First-principles data

gaseous CrO2, name: chromium dioxide by ωB97M-V//ωB97X-D3(BJ) (remark: the singlet is spin-contaminated, so the true gap is probably about twice this) → triplet-to-singlet electronic energy change 0.42 eV
gaseous HfI⁻, triplet, anion of: hafnium monoiodide by r²SCAN-D4//ωB97X-D3(BJ) (remark: the singlet is spin-contaminated, so the true gap is probably about twice this) → triplet-to-singlet electronic energy change 0.18 eV
gaseous NiF⁺, triplet, cation of: nickel monofluoride by ωB97M-V//ωB97X-D3(BJ) (remark: the singlet is spin-contaminated, so the true gap is probably about twice this) → triplet-to-singlet electronic energy change 0.58 eV
gaseous ClO⁺, triplet, cation of: chlorine monoxide by r²SCAN-D4//ωB97X-D3(BJ) (remark: the singlet is spin-contaminated, so the true gap is probably about twice this) → triplet-to-singlet electronic energy change 0.45 eV
gaseous MoCl3(OiPr), name: trichloro(isopropoxo)molybdenum by r²SCAN-D4//ωB97X-D3(BJ) (remark: the singlet is spin-contaminated, so the true gap is probably about twice this) → triplet-to-singlet electronic energy change 0.39 eV
gaseous RhMe, name: methylrhodium by ωB97M-V//ωB97X-D3(BJ) (remark: the singlet is spin-contaminated, so the true gap may differ much; a ground state's spin is unsure) → triplet-to-singlet electronic energy change 0.12 eV
gaseous PdO2, name: palladium dioxide by r²SCAN-D4//ωB97X-D3(BJ) (remark: the singlet is spin-contaminated, so the true gap may differ much; a ground state's spin is unsure) → triplet-to-singlet electronic energy change 0.05 eV
gaseous MoCpMe, name: (cyclopentadienyl)(methyl)molybdenum by B2GP-PLYP-D3(BJ)//ωB97X-D3(BJ) (remark: the singlet is spin-contaminated, so the true gap is probably about twice this) → triplet-to-singlet electronic energy change 0.23 eV
gaseous NbOCl, name: chlorooxoniobium by r²SCAN-D4//ωB97X-D3(BJ) (remark: the singlet is spin-contaminated, so the true gap is probably about twice this) → triplet-to-singlet electronic energy change 0.22 eV
gaseous RuI2(CO), name: carbonyldiiodoruthenium by ωB97M-V//ωB97X-D3(BJ) (remark: the singlet is spin-contaminated, so the true gap may differ much) → triplet-to-singlet electronic energy change 0.25 eV
gaseous Ru(O)H⁺, triplet, cation of: hydridooxoruthenium by r²SCAN-D4//ωB97X-D3(BJ) (remark: the singlet is spin-contaminated, so the true gap may differ much; a ground state's spin is unsure) → triplet-to-singlet electronic energy change 0.16 eV
gaseous MoCl2Br3⁻, triplet, anion of: tribromodichloromolybdenum by PBE0-D3(BJ)//ωB97X-D3(BJ) (remark: the singlet is spin-contaminated, so the true gap is probably about twice this) → triplet-to-singlet electronic energy change 0.35 eV
gaseous Si(nPr)⁻, triplet, anion of: propylsilicon by r²SCAN-D4//ωB97X-D3(BJ) (remark: the singlet is spin-contaminated, so the true gap is probably about twice this) → triplet-to-singlet electronic energy change 0.16 eV
gaseous Ti(OtBu)2, name: bis(tert-butoxo)titanium by ωB97M-V//ωB97X-D3(BJ) (remark: the singlet is spin-contaminated, so the true gap is probably about twice this) → triplet-to-singlet electronic energy change 0.29 eV
gaseous Ir(CO)⁺, triplet, cation of: carbonyliridium by PBE0-D3(BJ)//ωB97X-D3(BJ) (remark: the singlet is spin-contaminated, so the true gap is probably about twice this) → triplet-to-singlet electronic energy change 0.22 eV
gaseous WCl5(C2H4)⁻, triplet, anion of: pentachloro(ethylene)tungsten by ωB97M-V//ωB97X-D3(BJ) (remark: the singlet is spin-contaminated, so the true gap may differ much) → triplet-to-singlet electronic energy change 0.20 eV